formula; space group; functional; ρλ along the c-axis [10⁻¹⁶ Ω m²]
tetragonal Sc3NiAu2; P4/mmm; DFT-PBEsol; 10.94